Crystal	Symmetry	System	Theory	Remark	Result	measured
Sb2SSeTe	Cm	sheet, 1 layer	r2SCAN+D4	doubtful	conduction band minimum below the vacuum level 4.8 eV	-
Mn2Co2SiGe	Pmn21	-	GAM	-	net magnetization 1.3 μB/atom	-
Cd2HgTe3	P3m1	magnesium substitutional on cadmium (Mg_Cd) (site 4 of 4), 1 in 12	DFT-r2SCAN	-	lattice parameter a 4.639 angstrom; lattice constant c 22.69 angstrom; avg. dopant–NN distance (4 neighbors) 2.803 angstrom; relative variation of the volume per atom -0.209 %	-
Sc2FeRh5B2	P4/mbm	copper substitutional on rhodium (Cu_Rh) (14-fold site), 1 in 20	DFT-r2SCAN	-	DOS near EF (about ±0.4 eV) 0.370 states/eV per atom; spin polarisation of the electronic states near the Fermi level -21.24 %; cell spin magnetic moment 17.09 μB; largest local magnetic moment (spin contribution) 3.392 μB	-
ordered Sn1.5Ge2.5C	Imm2	(1 0 0) facet, 7.7 Å film	MS-B86bl	doubtful: it includes the strain energy of another functional's geometry	surface formation energy 0.6 J m⁻²	-
Cd5Zn2Se3Te4	P1	aluminum substitutional on cadmium (Al_Cd) (site 5 of 5), 1 in 10	DFT-r2SCAN	-	lattice parameter a 4.426 angstrom; b 9.843 angstrom; lattice constant c 10.79 angstrom; avg. dopant–NN distance (4 neighbors) 2.553 angstrom; relative variation of the volume per atom -0.318 %	-
SbAsTe3	Pnma	sheet, 1 layer	r2SCAN+D3(BJ)	-	ionization potential 5.0 eV	-
CaIrSn	P4/nmm	(1 0 0) facet, 4.4 Å film	DFT (LDA)	-	workfunction 3.2 eV	-
Zr4TiZn	Cmmm	(0 1 0) facet, 12.9 Å film	DFT-r2SCAN	-	theoretical VBM–CBM gap 0.0 eV	-
HfSn2S6	-	bismuth substitutional on tin (Bi_Sn) in a sheet, 1 in 8	TM	-	workfunction 6.6 eV	-
CuInSe2	I-42m	-	DFT-HSE06	-	ΔEf -0.5 eV per atom	CuInSe2 (I-42d): formation enthalpy -200 kJ/mol
AlB2-type TiB2	P6/mmm	Ge substituting for Ti, 1 in 8	DFT-r2SCAN	-	energy of substitution 7.6 eV	-
TiSi3O8	Immm	-	SCAN	doubtful: it includes the strain energy of another functional's geometry	alloy formation enthalpy from the P42/mnm parent compounds TiO2 and SiO2 76.55 meV per atom	-
Ag8Al3	C2/m	neutral Al-on-Ag antisite (site 3 of 4), 33-atom cell	MS1	-	DOS near EF (about ±0.4 eV) 0.256 states/eV per atom	-
CdGa4Bi4S	R3m	(0 1 0) facet, 8.9 Å film	DFT-PBEsol	-	ionization potential 4.4 eV	-
ZnTiF6	P-31c	Hf substituting for Ti, 1 in 6	PBE0	-	theoretical width of the largest electronic gap close to EF 7.544 eV; theoretical E_LUMO − E_HOMO 7.544 eV	-
TaCu5	P4/mmm	-	EAM (force field)	-	bulk modulus K 125 GPa	-
PdPtSb2	P-3m1	(10-10) facet, 14.3 Å film	rev-vdW-DF2	-	DOS near EF (about ±0.2 eV) 0.412 states/eV per atom	-
NbAu2	P6/mmm	nickel substitutional on gold (Ni_Au), 1 in 18	PBEsol+DMFT	-	maximum dynamically screened moment of a d shell in the paramagnetic state 0.101 μB; max. instantaneous d moment 1.777 μB	-
CaPt3Cu2	P6/mmm	neutral calcium interstitial (Ca_i), 36-atom cell	DFT-r2SCAN	-	DOS near EF (about ±0.4 eV) 0.503 states/eV per atom	-
KNaTl2Br4	P2/m	Cd substituting for Tl (site 1 of 2), 1 in 8	B3PW91	-	theoretical E_LUMO − E_HOMO 1.692 eV; cell spin magnetic moment 1 μB; largest local magnetic moment (spin contribution) 0.336 μB	-
Cu5Zn2Al	I4/mmm	-	DFT-HSE06	-	theoretical VBM–CBM gap 0.0 eV	-
Cd2HgZn2Se5	R3m	phosphorus substitutional on selenium (P_Se) (next to 3 Cd and 1 Zn), 1 in 20	BEEF-vdW	doubtful: the moment doesn't fit the electron count, so bands are partly filled on this k-mesh	theoretical width of the largest electronic gap close to EF 0.212 eV; theoretical E_LUMO − E_HOMO 0.000 eV	-
Ir3Fe2Ni2	Cmcm	-	DFT-r2SCAN	doubtful	mean atomic volume 13 Å3/atom	-